[DFT (PBEsol)] Cu2In (Cmcm) (remark: doubtful): energy relative to the Fd-3m phase = 45.71 meV atom⁻¹